Calculated properties

We ran r2SCAN meta-GGA on Sc2RuGa8 [P4/mmm] and found that its formation energy is -0.49 eV per atom.
When La2YPd2AgIn3 [Amm2] is calculated with r2SCAN meta-GGA, the formation energy is -0.76 eV per atom.
We ran r2SCAN meta-GGA on Mg4AgGa [C2/m] and found that its formation energy is -0.11 eV per atom.
When CaLa3Rh2 [C2/m] is calculated with r2SCAN meta-GGA, the formation energy is -0.55 eV per atom.
We ran r2SCAN meta-GGA on Hf2ZnAs [P2_1/m] and found that its formation energy is -0.68 eV per atom.
When Ba2Mg3ZnSn4 [P-4m2] is calculated with r2SCAN meta-GGA, the formation energy is -0.51 eV per atom.
We ran r2SCAN meta-GGA on LiTlHgF6 [P-31c] and found that its formation energy is -2.11 eV per atom.
When Co2Pd3 [R-3m] is calculated with r2SCAN meta-GGA, the formation energy is 0.05 eV per atom.
When W2Mo8Cr [C2/m] is calculated with r2SCAN meta-GGA, the formation energy is 0.05 eV per atom.
We ran r2SCAN+rVV10 on C14H12BrNO [P21] and found that its formation energy is -0.08 eV per atom.
We ran r2SCAN meta-GGA on CaCeY2N4 [P2/m] and found that its formation energy is -1.71 eV per atom.
When Ba4NpTa3O12 [Im-3m] is calculated with r2SCAN+U, the formation energy is -3.24 eV per atom.
When TaNb6Ga [Pm-3] is calculated with r2SCAN meta-GGA, the formation energy is -0.15 eV per atom.
We ran r2SCAN meta-GGA on YSi4B18C [C2/m] and found that its formation energy is -0.23 eV per atom.
We ran r2SCAN+rVV10 on Ca8As5S [I-4] and found that its formation energy is -1.51 eV per atom.
When Sr2CaAg3Bi4 [P-4m2] is calculated with r2SCAN+rVV10, the formation energy is -0.54 eV per atom.
We ran r2SCAN+rVV10 on K2AcNpSe4 [P2/m] and found that its formation energy is -1.94 eV per atom.
We ran r2SCAN meta-GGA on CaZnF5 [C2/c] and found that its formation energy is -2.87 eV per atom.
We ran r2SCAN meta-GGA on Ta2Co2Au [P4/mbm] and found that its formation energy is -0.14 eV per atom.
We ran r2SCAN meta-GGA on Na2CeF6 [P321] and found that its formation energy is -3.60 eV per atom.
We ran r2SCAN+rVV10 on Cs2TiS3 [Cmcm] and found that its formation energy is -1.66 eV per atom.
When UCoGa [P-62m] is calculated with r2SCAN meta-GGA, the formation energy is -0.32 eV per atom.
When Ca2Au7Ge [P-4m2] is calculated with r2SCAN meta-GGA, the formation energy is -0.43 eV per atom.
We ran r2SCAN meta-GGA on Y2AgF7 [R-3m] and found that its formation energy is -3.76 eV per atom.